First-principles data

Q: What does PBE+D3(BJ) give for gallium selenide (No. 225) (remark: doubtful)?
A: The energy difference ΔE with respect to the P6̄m2 phase is 150.5 meV atom⁻¹.

Q: What does Stillinger-Weber (force field) give for Hg3S2Se (P3m1) (at 6 GPa)?
A: The lowest zone-center optical phonon frequency (negative if imaginary) is 41.76 1/cm.

Task: estimate the WC result for InLiPtSn (No. 216).
Answer: electronic density of states near the Fermi level (within about 0.2 eV) 0.275 states/eV per atom and average Fermi velocity 8.461 10⁵ m/s

Task: estimate the MACE-MPA-0 (machine-learned potential) result for Sc2O3 (R-3).
Answer: energy difference ΔE with respect to the Pna21 phase 15.50 meV atom⁻¹

Q: What does WC give for sodium metasilicate (No. 36) (+2% biaxial strain in the (010) plane, other dimensions held)?
A: The calculated minimum direct band gap is 4.064 eV.

Task: estimate the PBEsol result for Bi₂Co₂TiZr (No. 115) (remark: without LO-TO splitting).
Answer: top zone-centre optical mode 251 1/cm

Q: What does vdW-DF-cx give for Heusler Fe₂SnTi (No. 225)?
A: The electronic density of states near the Fermi level (within about 0.2 eV) is 0.273 states/eV per atom and the average Fermi velocity is 1.512 10⁵ m/s.

Q: What does PBEsol give for AgPt₂Zn (No. 123) (-1% biaxial strain in the (001) plane)?
A: The average in-plane normal stress (+ tensile, − compressive) is -2.011 GPa.

Task: estimate the vdW-DF-C09 result for Al₂Ba₃In₂ (No. 71).
Answer: electronic density of states near the Fermi level (within about 0.2 eV) 1.124 states/eV per atom, Voigt–Reuss–Hill shear modulus 11.22 GPa, polycrystalline Young's modulus (Hill) 29.87 GPa, νH 0.331, vL (polycrystal) 3.086 km/s and speed of sound (shear waves, polycrystal) 1.550 km/s

Q: What does WC give for Nowotny–Juza lithium zinc phosphide (+0.75% uniaxial strain along [110])?
A: The direction-averaged hole mass mh (harmonic mean) is 0.217 m_e.

Task: estimate the PBE result for BiO₆Pb₂Ta (No. 38).
Answer: direction-averaged hole mass mh (harmonic mean) 0.579 m_e

Q: What does PBE give for C₂SiTi (No. 186) (+2.25% shear strain between [1-100] and [0001])?
A: The me* is 0.38 m_e.

Task: estimate the PBE result for MgZn5O6 (P-3m1) (-2% uniaxial strain along [11-20]).
Answer: direction-averaged hole mass mh (harmonic mean) 1.060 m_e, energy difference ΔE with respect to the unstrained lattice 2.598 meV atom⁻¹ and σ_uniaxial (tensile > 0) -4.077 GPa

Q: What does LDA give for a two-dimensional (2D) nanosheet of niobium diselenide (+0.75% biaxial strain in its plane)?
A: The electronic density of states near the Fermi level (within about 0.2 eV) is 0.919 states/eV per atom, the energy difference ΔE with respect to the unstrained lattice is 1.541 meV atom⁻¹ and the average in-plane stress σ2D (+ tensile, − compressive) is 0.911 N/m.

Task: estimate the SCAN result for MoReSe₄ (No. 11) (remark: doubtful: it includes the strain energy of another functional's geometry).
Answer: E_f -0.41 eV/atom

Q: What does PBE give for a two-dimensional (2D) nanosheet of zirconium ditelluride?
A: The EA is 5.17 eV.